Computed values

r²SCAN+rVV10 gives a bixbyite indium(III) oxide(111) slab an E_surf of 1.2 J/m2.

r²SCAN predicts that a Ni3Si4(10-14) slab [R-3m] (NM calculation) has an E_surf of 1.4 J/m2.

r²SCAN+rVV10 predicts that the (11-20) surface of ZrTiTe3 [P-31c] has an E_surf of 0.8 J/m2.

r²SCAN+rVV10 gives the (210) surface of Ta3Si [P42/n] an E_surf of 3.1 J/m2.

r²SCAN predicts that the (010) surface of InGa2As3 [Cc] has an E_surf of 0.7 J/m2.

r²SCAN gives an ordered inverse spinel zinc orthostannate(001) slab [P4322] an E_surf of 1.2 J/m2.

r²SCAN gives a LuCuGa2(010) slab [Cmcm] an E_surf of 1.1 J/m2.

r²SCAN+rVV10 gives the (210) surface of cubic BaZrO3 [Pm-3m] an E_surf of 1.6 J/m2.

r²SCAN gives a Ru16AuSi15(110) slab [Fm-3m] an E_surf of 1.7 J/m2.

r²SCAN gives a Ta3W13(111) slab [Amm2] an E_surf of 3.4 J/m2.

r²SCAN gives the (10-13) surface of Ti2Rh3Cu [P-3m1] an E_surf of 2.3 J/m2.

r²SCAN+rVV10 gives an α'-strontium orthosilicate(011) slab [Pnma] an E_surf of 1.1 J/m2.

r²SCAN gives a U2NiC3(102) slab [Pnma] an E_surf of 1.8 J/m2.

LDA predicts that the (001) surface of Zr3RuO [Cmcm] has an E_surf of 2.0 J/m2.

r²SCAN gives the (101) surface of Sr3Pd2Cu [Pnma] an E_surf of 0.5 J/m2.

r²SCAN+rVV10 gives the (110) surface of Mg2SnGeN4 [Pc] (remark: may be polar) an E_surf of 2.1 J/m2.

r²SCAN gives a Ca3MoO6(21-34) slab [R-3] an E_surf of 0.9 J/m2.

r²SCAN gives the (001) surface of Zn16PbSi16Sb31 [C2] an E_surf of 0.7 J/m2.

r²SCAN predicts that a neodymium ruthenate(210) slab [Fd-3m] has an E_surf of 1.6 J/m2.

PBEsol predicts that an YPd2Si2(114) slab [I4/mmm] has an E_surf of 1.6 J/m2.

r²SCAN predicts that a SrCaSi(101) slab [Pnma] has an E_surf of 0.8 J/m2.

r²SCAN+D4 predicts that the (10-2) surface of TaMoS4 [Pm] has an E_surf of 0.8 J/m2.

r²SCAN predicts that a H-type lanthanum disilicate(010) slab has an E_surf of 0.8 J/m2.

r²SCAN gives an ordered W0.625Mo0.375(113) slab [P4/mmm] an E_surf of 3.6 J/m2.

r²SCAN predicts that a TiNi6Ge(110) slab [Fm-3m] (NM calculation) has an E_surf of 2.5 J/m2.

r²SCAN predicts that the (151) surface of TiGeSi [Cmcm] has an E_surf of 1.3 J/m2.

r²SCAN predicts that the (120) surface of Cs3AuSi4 [Pmmn] (remark: may be polar) has an E_surf of 0.3 J/m2.

r²SCAN gives an Y4Mo4O11(011) slab [Pbam] an E_surf of 1.9 J/m2.

r²SCAN+rVV10 gives a potassium hydrogen sulfide(100) slab [P21/m] an E_surf of 0.3 J/m2.

r²SCAN predicts that a Sr3SnCl8(112) slab [I4/mmm] has an E_surf of 0.2 J/m2.

r²SCAN+rVV10 predicts that a La5Zn2O2(100) slab [Ima2] has an E_surf of 0.9 J/m2.

r²SCAN gives a Zr7Pd3(111) slab [P4/mmm] an E_surf of 1.8 J/m2.